DFT results

Crystal & System & Method & Remark & gas-phase electronic term ΔE‡_gas of the Gibbs energy of activation at 25 °C [kJ mol⁻¹] & Implicit solvation term in ΔG‡ (25 °C) [kJ mol⁻¹] & Zero-point component ΔE_ZPE of the Gibbs activation energy at 25 °C [kJ mol⁻¹] & Thermal enthalpy term in the activation free energy at 25 °C [kJ mol⁻¹] & -TΔS term in the Gibbs free energy barrier at 25 °C [kJ mol⁻¹] \\
\hline
hydrolytic Si–O cleavage facilitated by aqueous ethylenediamine in a Si(OSiH3)2F-OSiH3 cluster representing SiO2 & 3 further explicit waters, etchant at 1 mol/L, associative path & ωB97M-V/SMD//B3LYP-D4 & this method missed its lab check & 83.2 & -38.9 & -3.7 & -1.9 & 3.5 \\
aqueous-phase reaction Si(GeH3)(SiH3)(OH)-SiH3 + F⁻ (Si–Si cleavage, SiGe cluster model) & 3 further explicit waters, etchant at 1 mol/L, associative path & ωB97M-V/SMD//B3LYP-D4 & this method missed its lab check & -112.5 & 103.6 & 10.8 & -4.7 & 67.5 \\
aqueous oxidation of the Si-Si bond of SiH2(OH)-Si(SiH3)2GeH3 (a cluster model of SiGe) by HO2⁻ & 3 further explicit waters, etchant at 1 mol/L, multistep oxidation & ωB97M-V/SMD//B3LYP-D4 & this method missed its lab check & 13.6 & 8.3 & -0.1 & -1.5 & 4.0 \\
the aqueous cleavage of the Si-N bond of Si(NH2)2F-NHSiH3 (a cluster model of silicon nitride) by H3PO4 & 1 further explicit water, etchant at 1 mol/L, associative path & ωB97M-V/SMD//B3LYP-D4 & this method missed its lab check; probably overstates the barrier, as another protonated group would leave first; ωB97M-V's Si-N barriers are far below those from measured etch rates & 51.1 & -27.9 & 0.0 & -2.3 & 7.3 \\
Si–Si hydrolysis of Si(SiH3)2(OH)-SiH3 (silicon cluster model, aqueous, NH3-assisted) & 3 further explicit waters, etchant at 1 mol/L, associative path & ωB97M-V/SMD//B3LYP-D4 & this method missed its lab check; rough, as its top isn't a saddle & 176.1 & -165.6 & 7.7 & -0.9 & 55.7 \\
aqueous-phase Si–O bond cleavage by H2O in a Si(CH3)2F-OSiH3 cluster model of low-k organosilicate glass & 3 further explicit waters, in pure water, associative path & ωB97M-V/SMD//B3LYP-D4 & this method missed its lab check; a lower path may exist & 91.8 & -33.5 & -0.1 & -3.9 & 52.9 \\
Si–Si bond oxidation by H2O2 in the presence of HF in water (SiH2(SiH3)-SiH3 cluster model of Si) & 3 further explicit waters, etchant at 1 mol/L, its parts already together, one-step oxidation & ωB97M-V/SMD//B3LYP-D4 & this method missed its lab check & 98.5 & -12.3 & -3.8 & 1.9 & 45.5 \\
wet-etch step in which aqueous HF2⁻ breaks the Si-H bond of SiGe (modeled as the cluster Si(GeH3)(SiH3)2-H) & 3 further explicit waters, etchant at 1 mol/L, direct path with no adduct & ωB97M-V/SMD//B3LYP-D4 & this method missed its lab check & 104.7 & -40.7 & -25.1 & 12.6 & 25.5 \\